Simulation summary

At the AM05 level, tetragonal Al2AsP (P-4m2, #115) (remark: doubtful: it includes the strain energy of another functional's geometry) shows an alloy formation enthalpy from the F-43m parent compounds AlP and AlAs of 7.005 meV/atom.